First-principles data

[r2SCAN molecular dynamics] 4H-SiC(0001):H, one H per outermost Si atom, recoil ejection of C from the surface, one run with a 21.06 eV kick on the C atom 2.10 Å under the highest atom, 4-fold C-Si bonded to the surface, 50° from the outward normal at a random open azimuth, 0.98 nm² surface cell at 0 K: normal kinetic energy of the C atom at 47.19 fs = 1.90 eV, normal kinetic energy of the C atom at 56.82 fs = 1.42 eV, normal kinetic energy of the C atom at 68.33 fs = 1.03 eV, normal kinetic energy of the C atom at 80.17 fs = 0.93 eV
[CCSD(T)//ωB97X-D3(BJ)] the gas-phase dissociative electron attachment e⁻ + In(NHMe)3 → In(NHMe)2 + NHMe⁻ (remark: not checked against measurements): thermochemical reaction threshold ΔE(0 K) = 2.30 eV
[DFT-HSE06] interstitial O near the SiO2/Si(111) interface, 0.7 Å into Si from interface 2, 2 Si bonds at q = 0, 2 Si bonds at q = -2 (remark: one site in one model; one charge is only metastable; its rebonding leaves an atom further out short of a bond; the defect moves or rebonds away from this site; its depth differs with its charge; this method missed its lab check): defect level (0/-1) above EV of silicon = 3.26 eV, separation of the Si conduction-band bottom from the 0/-1 charge-state transition level, E_CBM − ε = -2.14 eV, (0/-1) charge transition level above the a-SiO2 VBM = 6.90 eV, trap depth below the conduction band of amorphous SiO2, 0/-1 transition = 0.57 eV, defect level (0/-2) above EV of silicon = 2.32 eV, separation of the Si conduction-band bottom from the 0/-2 charge-state transition level, E_CBM − ε = -1.20 eV
[RPBE on r2SCAN geometries] dimerized Si(100) (2×1) with a single Br chemisorbed on every dimer atom, one impact of a neutral 50 eV Ar atom, incident at 55° from the normal, on a line that passes 1.80 Å from Br 2.1 Å above the top and 1.84 Å from Br 2.1 Å above the top, slab at 0 K, at the moment of the greatest force on the projectile (remark: not checked against measurements; one trajectory, not a mean): system potential energy measured from that of the unperturbed target and the free projectile = 23.03 eV
[r2SCAN+rVV10] rock salt AlN with In on 8.33% of the cation sites and Y on 8.33% of the cation sites, stress-free, one quasi-random Al40In4Y4N48 cell (remark: not checked against measurements): cell length a = 4.193 angstrom
[HSE06 (partly with r2SCAN force constants) + T-matrix and Boltzmann transport] C in Fd-3m, W on C's site, charge -1, 1 unpaired electron, no free-carrier scattering, 1e20 defects/cm³, 300 K, relaxation-time approximation (remark: the same calculation in r2SCAN missed its lab check on dopants that give free carriers; leaves out scattering by the defect's spin or reorientation; rough, as its electronic state depends on the k-points; the force constants are rough): frequency below which phonons carry 50% of the heat = 12 THz, phonon mean free path (MFP) at which cumulative κ reaches 50% of the total = 120 nm
[PBEsol ΔSCF on r2SCAN+rVV10 geometries] bare Ir(111), C atom (in C8H20N2Si; bonded to 2 H, N and C; one of 4 alike) of reacted SiH2(NEt2)2 (split into C8H20N2Si (on Ir) and 2 × H (on Ir)), coverage 0.63 per nm² (remark: not checked against measurements; other products may be lower; a charge-transfer final state, so the main line may lie higher): core-level C 1s binding-energy shift (relative to C bonded to 2 H, N and C in gaseous SiH2(NEt2)2, after adding the adsorbate-free surface's work function) = 0.25 eV
[B3LYP-D4/C-PCM] first activated complex formed as H3PO4 breaks the Si–N bond of SiF3–NHSiF3 (a cluster mimicking silicon nitride) in aqueous medium, 3 further explicit waters, etchant at 1 mol/L, associative path; at this point: Si-O forms and 2 H transfers: Si-N bond distance (bond to the leaving group) = 1.691 angstrom, imaginary frequency magnitude = 490 1/cm, incipient Si–O bond length = 2.572 angstrom, ∠(incoming group···central atom–leaving group) = 76 degrees
[LAK on r2SCAN geometries] Si3Ge in the P-4m2 structure with 2.08% substitution of Si by Tl (7.5×10²⁰ cm⁻³), ordered alloy host, neutral dopants in a periodic supercell, site with 2 Si and 2 Ge neighbors, lattice fixed at undoped r2SCAN values, C2v site, without spin-orbit coupling (remark: the same calculation in HSE06 missed its lab check; another form is close in energy, and other methods may prefer it; the band is ill-defined at some k-points; the mass is rough, as the band is strongly mixed): hole conductivity effective mass = 0.383 m₀, unscreened free-carrier plasma energy = 1.65 eV
[DFT-r2SCAN] nickel monoaluminide (NiAl) in Pm-3m, #221, potassium diffusion via vacancies, on the Al sublattice, in a pair with one Al vacancy (remark: in the lowest pair an atom of Ni has filled the Al vacancy and left its own site empty): magnetic moment of the potassium atom in the minimum-energy configuration = 0 μ_B, relaxation volume in the lowest-energy state = 7.9 Å³, shortest K-Ni distance in the lowest-energy state = 2.56 angstrom, shortest K-Al distance in the lowest-energy state = 2.81 angstrom
[harmonic transition-state theory on r2SCAN+rVV10//rev-vdW-DF2] W(C6H6)* + O* → W* + cyclo[CH(O)CHCHCHCHCH]* on W(110) (remark: the same calculation in rev-vdW-DF2 missed its lab check on barriers; the barrier may be far too high, as the path may not begin at the reactant's lowest pose; only an estimate, as no saddle converged): log10 kb (s⁻¹ per site, unit coverages) at 300 °C = 6.8
[DFT-r2SCAN] amorphous In-Zn oxide (In:Zn = 1:2), In atom (bonded to 5 O; 3.31 Å from the defect) at interstitial H (charge -1; as a hydroxyl; nearest metals In at 2.5 Å, In at 2.6 Å, In at 2.8 Å, In at 2.9 Å and In at 3.3 Å) (remark: such values missed their lab check, which had only other elements; a learned potential made the glass; metals trap two of the electrons, and in HSE06 such forms are almost never as stable as charge +1; includes a lasting rearrangement of the glass): ¹¹⁵In NMR quadrupolar coupling parameter C_Q = 302 MHz, η (EFG) = 0.47